## CdRhHf4 in P4/mmm, no. 123
PBEsol+DMFT results
maximum long-time d-shell magnetic moment in the paramagnetic phase: 0.061 Bohr magnetons
maximum equal-time d-shell moment: 1.223 Bohr magnetons
quasiparticle mass enhancement 1/Z: 1.022

## Fe6Ni3SiGe2 in Imm2
PBEsol+DMFT results
maximum long-time d-shell magnetic moment in the paramagnetic phase: 2.410 Bohr magnetons
maximum equal-time d-shell moment: 2.649 Bohr magnetons

## Al3Fe2Mn in P4/mmm, no. 123
PBEsol+DMFT results
maximum long-time d-shell magnetic moment in the paramagnetic phase: 2.136 Bohr magnetons
maximum equal-time d-shell moment: 2.665 Bohr magnetons

## Al6Fe2Ti3Zr in R3m, no. 160
PBEsol+DMFT results
maximum long-time d-shell magnetic moment in the paramagnetic phase: 0.890 Bohr magnetons
maximum equal-time d-shell moment: 1.931 Bohr magnetons
quasiparticle mass enhancement 1/Z: 1.490

## MnY2Zn3 in P4/mmm, no. 123
PBEsol+DMFT results
maximum long-time d-shell magnetic moment in the paramagnetic phase: 3.358 Bohr magnetons
maximum equal-time d-shell moment: 3.513 Bohr magnetons

## ZnTiO3 (zinc metatitanate) in P-1, no. 2, +1% equibiaxial strain in (001)
PBEsol+DMFT results
maximum long-time d-shell magnetic moment in the paramagnetic phase: 0.000 Bohr magnetons
maximum equal-time d-shell moment: 1.192 Bohr magnetons

## Ti4GeC2S in P-6m2, no. 187
PBEsol+DMFT results
maximum long-time d-shell magnetic moment in the paramagnetic phase: 0.064 Bohr magnetons
maximum equal-time d-shell moment: 1.561 Bohr magnetons
quasiparticle mass enhancement 1/Z: 1.108

## FeB-type titanium monoboride
PBEsol+DMFT results
maximum long-time d-shell magnetic moment in the paramagnetic phase: 0.099 Bohr magnetons
maximum equal-time d-shell moment: 1.576 Bohr magnetons
quasiparticle mass enhancement 1/Z: 1.143

## O3-lithium chromium oxide
PBEsol+DMFT results
maximum long-time d-shell magnetic moment in the paramagnetic phase: 2.897 Bohr magnetons
maximum equal-time d-shell moment: 3.042 Bohr magnetons

## GaNi2Ta in P4/mmm, no. 123
PBEsol+DMFT results
maximum long-time d-shell magnetic moment in the paramagnetic phase: 0.076 Bohr magnetons
maximum equal-time d-shell moment: 1.017 Bohr magnetons
quasiparticle mass enhancement 1/Z: 1.192

## LaMo2Si2C in P4/mmm, +1.6% uniaxial strain along [110]
PBEsol+DMFT results
maximum long-time d-shell magnetic moment in the paramagnetic phase: 0.135 Bohr magnetons
maximum equal-time d-shell moment: 1.726 Bohr magnetons
quasiparticle mass enhancement 1/Z: 1.108

## Rh2Zr in Fd-3m, no. 227
PBEsol+DMFT results
maximum long-time d-shell magnetic moment in the paramagnetic phase: 0.049 Bohr magnetons
maximum equal-time d-shell moment: 1.262 Bohr magnetons
quasiparticle mass enhancement 1/Z: 1.088

## wolframite-type NiMoO4 in P2/c, +2% biaxial strain in the (010) plane, other dimensions held
PBEsol+DMFT results
remark: not the ground state
maximum long-time d-shell magnetic moment in the paramagnetic phase: 1.855 Bohr magnetons
maximum equal-time d-shell moment: 1.900 Bohr magnetons

## AuAg2MnS4 in I-42m, no. 121, +1% equibiaxial strain in (001)
PBEsol+DMFT results
maximum long-time d-shell magnetic moment in the paramagnetic phase: 2.815 Bohr magnetons
maximum equal-time d-shell moment: 3.217 Bohr magnetons

## Pt2Ti2Ca in I4/mmm, no. 139, lattice parameters set to CaZr2Pt2 values
PBEsol+DMFT results
maximum long-time d-shell magnetic moment in the paramagnetic phase: 0.176 Bohr magnetons
maximum equal-time d-shell moment: 1.655 Bohr magnetons
quasiparticle mass enhancement 1/Z: 1.173

## LiRu2W in Fm-3m, no. 225
PBEsol+DMFT results
maximum long-time d-shell magnetic moment in the paramagnetic phase: 0.059 Bohr magnetons
maximum equal-time d-shell moment: 1.481 Bohr magnetons
quasiparticle mass enhancement 1/Z: 1.088

## Ga2Fe4VTa in I4/mmm, no. 139
PBEsol+DMFT results
maximum long-time d-shell magnetic moment in the paramagnetic phase: 0.160 Bohr magnetons
maximum equal-time d-shell moment: 1.802 Bohr magnetons
quasiparticle mass enhancement 1/Z: 1.447

## TiP (titanium monophosphide) in Fm-3m, no. 225
PBEsol+DMFT results
maximum long-time d-shell magnetic moment in the paramagnetic phase: 0.141 Bohr magnetons
maximum equal-time d-shell moment: 1.607 Bohr magnetons
quasiparticle mass enhancement 1/Z: 1.179

## V3HfC2N2 in P3m1, no. 156
PBEsol+DMFT results
maximum long-time d-shell magnetic moment in the paramagnetic phase: 0.383 Bohr magnetons
maximum equal-time d-shell moment: 1.773 Bohr magnetons
quasiparticle mass enhancement 1/Z: 1.397

## Al3Co4W in I4/mmm, no. 139, lattice parameters set to WRu4Al3 values
PBEsol+DMFT results
maximum long-time d-shell magnetic moment in the paramagnetic phase: 0.523 Bohr magnetons
maximum equal-time d-shell moment: 1.475 Bohr magnetons
quasiparticle mass enhancement 1/Z: 2.014

## In2Ti4CO in P-3m1, no. 164
PBEsol+DMFT results
maximum long-time d-shell magnetic moment in the paramagnetic phase: 0.238 Bohr magnetons
maximum equal-time d-shell moment: 1.633 Bohr magnetons
quasiparticle mass enhancement 1/Z: 1.269

## RuHf2Zr in P4mm, no. 99
PBEsol+DMFT results
maximum long-time d-shell magnetic moment in the paramagnetic phase: 0.067 Bohr magnetons
maximum equal-time d-shell moment: 1.471 Bohr magnetons
quasiparticle mass enhancement 1/Z: 1.025

## HgTiSe2 in R3m, no. 160
PBEsol+DMFT results
maximum long-time d-shell magnetic moment in the paramagnetic phase: 0.073 Bohr magnetons
maximum equal-time d-shell moment: 1.495 Bohr magnetons
quasiparticle mass enhancement 1/Z: 1.077

## CoTi2 in I4/mmm, no. 139, P = 4 GPa
PBEsol+DMFT results
maximum long-time d-shell magnetic moment in the paramagnetic phase: 0.308 Bohr magnetons
maximum equal-time d-shell moment: 1.650 Bohr magnetons
quasiparticle mass enhancement 1/Z: 1.406

## TiSiC2 in P-4m2, no. 115, under uniaxial strain of +0.8% in the [100] direction
PBEsol+DMFT results
maximum long-time d-shell magnetic moment in the paramagnetic phase: 0.025 Bohr magnetons
maximum equal-time d-shell moment: 1.440 Bohr magnetons

## CoTa5 in P2/m, no. 10
PBEsol+DMFT results
maximum long-time d-shell magnetic moment in the paramagnetic phase: 0.517 Bohr magnetons
maximum equal-time d-shell moment: 1.551 Bohr magnetons
quasiparticle mass enhancement 1/Z: 1.433

## BaRhPO6 in P312
PBEsol+DMFT results
maximum long-time d-shell magnetic moment in the paramagnetic phase: 1.245 Bohr magnetons
maximum equal-time d-shell moment: 1.789 Bohr magnetons

## VRuNi2 in P4/mmm
PBEsol+DMFT results
maximum long-time d-shell magnetic moment in the paramagnetic phase: 0.132 Bohr magnetons
maximum equal-time d-shell moment: 1.845 Bohr magnetons
quasiparticle mass enhancement 1/Z: 1.449

## NaPdO6Br in P312
PBEsol+DMFT results
maximum long-time d-shell magnetic moment in the paramagnetic phase: 0.029 Bohr magnetons
maximum equal-time d-shell moment: 1.121 Bohr magnetons

## Mn2CoSn in F-43m, +2.4% uniaxial strain along [111]
PBEsol+DMFT results
maximum long-time d-shell magnetic moment in the paramagnetic phase: 3.584 Bohr magnetons
maximum equal-time d-shell moment: 3.729 Bohr magnetons

## LiNbRhGa in F-43m
PBEsol+DMFT results
maximum long-time d-shell magnetic moment in the paramagnetic phase: 0.039 Bohr magnetons
maximum equal-time d-shell moment: 1.742 Bohr magnetons

## NiHfP in P-6m2, no. 187
PBEsol+DMFT results
maximum long-time d-shell magnetic moment in the paramagnetic phase: 0.037 Bohr magnetons
maximum equal-time d-shell moment: 0.984 Bohr magnetons
quasiparticle mass enhancement 1/Z: 1.068